First-principles data

BaNiRuGe2 (I-4m2), Fe substituting for Ru, 1 in 5 / HSE06 / substitution energy: 2.21 eV
ordered AlTa0.5Nb0.5O4 (C2), neutral Al-site vacancy (site 1 of 2), 24-atom cell / r2SCAN / net spin moment of the cell: 3 μB / largest spin moment on one atom: 0.681 μB
ordered Rb1.5K0.5NaBi (P3m1), neutral interstitial Li, 32-atom cell, from the pure elements / r²SCAN+SOC (remark: doubtful: it includes the strain energy of another functional's geometry) / formation energy: 0.99 eV
ScBiSe (P4/nmm), (110)-oriented surface, 8.1 Å film / r²SCAN+SOC / calculated band gap: 0.00 eV
Ti6Cr2C3N5 (P1), neutral Ti-site vacancy (site 1 of 6), 32-atom cell, from the pure elements / r2SCAN / formation energy: 5.62 eV
Ca6RhPt (P-31c), neutral Rh vacancy, 32-atom cell / HSE06 / density of states within about 0.4 eV of the Fermi level: 0.502 states/eV per atom
Ti2ZnN (Cmcm), (001)-oriented surface, 4.1 Å film / rVV10 / work function: 3.90 eV
hexagonal perovskite BaNiO3, Mg replacing Ni, 1 in 6 / PBEsol / net spin moment of the cell: 1.945 μB / largest spin moment on one atom: 0.222 μB
Sr2CuO2Br (R-3m), (11-20)-oriented surface, 6.0 Å film / HSE06 / mean distance to the nearest neighbour: 2.187 Å / distance between the film's outermost nuclei: 4.457 Å / shortest distance between two atoms: 1.798 Å
HfZr2Ru9C3 (P-3m1) / SevenNet-l3i5 (machine-learned potential) / bulk modulus: 257 GPa
Y2CoAl4Ge2 (I4/mmm) / SevenNet-0 (machine-learned potential) / bulk modulus: 87 GPa
SrAs2Se2S2 (P1) / HSE06 / calculated band gap: 1.96 eV
MoNbAs3 (C2/m), neutral As vacancy (next to 3 Mo and 1 Nb), 30-atom cell / r2SCAN / mean outward shift of the defect site's first shell of neighbours: -0.082 Å / largest shift of a host atom: 0.200 Å
SrNi2In2 (C2/m), (001) surface, 9.6 Å film / PBEsol (remark: doubtful) / density of states within about 0.2 eV of the Fermi level: 0.749 states/eV per atom
ordered Zr3In0.5Al0.5 (Pm-3), neutral Al-site vacancy, 32-atom cell, from the pure elements / r²SCAN+SOC / formation energy: 3.80 eV
Bi2Ti2O7 (C2/m), (110)-oriented surface, 5.6 Å film / r2SCAN / calculated band gap: 2.77 eV; vs experimental value: bulk Bi2Ti2O7 (Fd-3m): band gap 3.0 eV